{"compound": "OH-terminated α-cristobalite SiO2(101) with 4.9 OH nm⁻² as single silanols", "system": "reaction B-O-H* + ZnEt2 → B-O-ZnEt* + C2H6 (next cycle's ligand exchange; following O-H* + BCl3 → O-BCl2* + HCl and then O-BCl2* + H2O → O-BCl(OH)* + HCl and then O-BCl(OH)* + H2O → O-B(OH)2* + HCl; the grafted B is bonded to one O of the surface), 1.63 nm² cell", "method": "r²SCAN+rVV10", "remark": "this method missed its lab check on barriers", "E(TS) − E(adsorbed reactants) [eV]": 0.54, "ΔETS (vs. separated reactants) [eV]": -0.17, "reverse activation barrier Ea,r with respect to the adsorbed products [eV]": 1.56, "overall Ea (max. rise from any state to a later state, incl. desorption) [eV]": 0.54}
{"compound": "amorphous 3:2:1 indium-gallium-zinc oxide", "system": "Ga atom (bonded to 4 O at 1.83 to 1.89 Å) (the higher in coupling of 2 such), defect-free, quenched sample 7", "method": "r²SCAN with semicore states", "remark": "such values missed their lab check; a learned potential made the glass", "nuclear quadrupole coupling constant C_Q of ⁷¹Ga [MHz]": 18.0}
{"compound": "AlN (aluminum nitride)", "system": "defect pair of B substituting for Al and a native N interstitial, charge +1, spin 1, about Cs symmetry, nucleus: Al with 4 N at 1.84 to 1.89 Å, 2.66 Å from the atom with the most spin, mean of 2 alike", "method": "r²SCAN on HSE06 geometries", "remark": "the ground state is unsure; the isotropic part lacks core polarization", "a_iso(²⁷Al) [MHz]": 26.9, "²⁷Al dipolar hyperfine coupling b (A∥ = a_iso + 2b) [MHz]": 4.23}
{"compound": "fluorinated monoclinic HfO2(001), with 7.6 bridging F per nm², then modified (added HF: 0.9 per nm²)", "system": "recoil ejection of HfF3 from the surface, kick along the outward normal to the group HfF3 as a whole with ligands that it shared with its neighbours, which has 4 Hf-O and 2 F-Hf bonds to the surface and whose Hf lies 1.74 Å below the highest atom, 1.06 nm² cell at 0 K", "method": "HSE06 on r²SCAN geometries", "remark": "not checked against measurements", "energy cost of removing a neutral HfF3 group with both fragment and surface held rigid [eV]": 13.71}
{"compound": "a free-standing (010) film of 6 cation layers cut from polar orthorhombic (Pca21) ZrO2", "system": "polar axis c, with 2 NH3 taken up on each face per 27 Å² cell", "method": "one-shot HSE06 on r²SCAN+rVV10 orbitals and geometries", "remark": "not checked against measurements; sensitive to the arrangement of H; the k-mesh can miss a band edge", "electron affinity E_vac − EC (bulk EC, avg. of both faces) [eV]": -0.32}
{"compound": "amorphous gallium zinc oxide with an atomic Ga:Zn ratio of 1:5", "system": "O atom (bonded to 4 Zn; 3.08 Å from the defect) at an O vacancy holding one H (charge +1; as H on metal; the missing O was bonded to 5 Zn; nearest metals Zn at 2.1 Å, Zn at 2.1 Å, Zn at 2.4 Å, Zn at 2.4 Å and Zn at 2.8 Å)", "method": "r2SCAN", "remark": "such values missed their lab check; a learned potential made the glass", "¹⁷O NMR quadrupolar coupling parameter C_Q [MHz]": -3.18, "asymmetry parameter of the nuclear quadrupole interaction": 0.82}
{"compound": "reconstructed hydroxylated tetragonal SrTiO3(001) with SrO termination, μ2-OH bridging two Sr plus lattice OH, after adsorption of 1.7 HCl/nm²", "system": "1.21 nm² cell", "method": "r²SCAN+rVV10", "remark": "a rebuilt layer, which a real surface needn't reach", "highest occupied state of the slab's upper half relative to the vacuum level [eV]": -5.88, "lowest empty level of the top half of the slab, measured from vacuum [eV]": -3.28}
{"compound": "gas-phase dissociation NiCl2(tmeda)⁻ (rearranged) → NiCl(tmeda) + Cl⁻", "system": "tmeda: tetramethylethylenediamine", "method": "ωB97M-V//ωB97X-D3(BJ)", "remark": "not checked against measurements", "dissociation energy at 0 K [eV]": 1.13}